{"formula": "tetragonal NiRu2Nb", "sg": "P4/mmm, No. 123", "xc": "r2SCAN", "density of states within about 0.2 eV of the Fermi energy [states/eV per atom]": 0.786, "average vF [10⁵ m/s]": 4.484}
{"formula": "cubic GaPtHfLi", "sg": "F-43m, No. 216", "xc": "HSE06", "CBM effective mass [m_0]": 1.42}
{"formula": "CrOCl", "case": "two-dimensional structure, uniaxial strain εyy = +1%, y in-plane and ⊥ shortest lattice vector", "xc": "PBEsol", "net magnetic moment μ [μ_B/atom]": 1.00}
{"formula": "orthorhombic Rh8MoTa", "sg": "Cmmm, No. 65", "case": "+2% isotropic strain within the (001) plane", "xc": "r2SCAN", "lattice parameter a [Å]": 3.932, "lattice parameter b [Å]": 19.60, "lattice parameter c [Å]": 3.770, "ρ [g/cm³]": 12.58, "mean NN distance [Å]": 2.694, "shortest center-to-vertex distance in the Rh coordination polyhedron [Å]": 2.650}
{"formula": "triclinic C7H5Br2NO2", "sg": "P-1, No. 2", "case": "-3% axial strain in the [001] direction", "xc": "rVV10", "hole effective mass mh* harmonically averaged over directions [m_0]": 3.047, "strain energy [meV/atom]": 0.182, "applied uniaxial stress (σ > 0 for tension) [GPa]": -0.177}
{"formula": "rorisite (CaFCl)", "sg": "P4/nmm", "case": "-2.4% biaxial strain in the (001) plane", "xc": "PET-OMAD-S (machine-learned potential)", "remark": "without LO-TO splitting", "highest Γ-point phonon frequency [cm⁻¹]": 354}
{"formula": "orthorhombic CS2", "sg": "Pbcn, No. 60", "xc": "HSE06+D3", "remark": "doubtful", "CBM effective mass [m_0]": 1.52}
{"formula": "monoclinic Ti6ZrC2N5", "sg": "Cm, No. 8", "case": "-3% axial strain in the [010] direction", "xc": "SOGGA", "density of states within about 0.4 eV of the Fermi energy [states/eV per atom]": 0.330}
{"formula": "In3Al3P4As2", "sg": "P3m1", "case": "+3% biaxial strain in the (0001) plane, other dimensions held", "xc": "PBEsol+D3", "calculated minimum direct band gap [eV]": 0.663}
{"formula": "Te2SeSO8", "sg": "Cm", "case": "-2.4% uniaxial strain along [100], other dimensions held", "xc": "PBEsol", "strain energy [meV/atom]": 2.693, "applied uniaxial stress (σ > 0 for tension) [GPa]": -2.071}
{"formula": "monoclinic Zn4Ca2SrBaGe4", "sg": "C2/m, No. 12", "xc": "HSE06", "remark": "doubtful: it includes the strain energy of another functional's geometry", "enthalpy of formation [eV/atom]": -0.55}
{"formula": "BaSrCu2O8", "sg": "P1", "xc": "LAK", "remark": "doubtful: it includes the strain energy of another functional's geometry", "enthalpy of formation [eV/atom]": -1.38}
{"formula": "trigonal Rh2SrS6", "sg": "P-31m, No. 162", "xc": "r2SCAN", "density of states within about 0.2 eV of the Fermi energy [states/eV per atom]": 0.423}
{"formula": "orthorhombic AgC6F5", "sg": "Cmcm, No. 63", "xc": "r2SCAN+D3(BJ)", "enthalpy of formation [eV/atom]": -0.68}
{"formula": "Sn5GeSe6", "sg": "C2/m", "xc": "r2SCAN-L", "remark": "doubtful: it includes the strain energy of another functional's geometry", "enthalpy of formation [eV/atom]": -0.36}
{"formula": "rhombohedral Al3Cu3Ru", "sg": "R3m, No. 160", "case": "+1% axial strain in the [11-20] direction", "xc": "r2SCAN", "V/N [Å3/atom]": 13.4}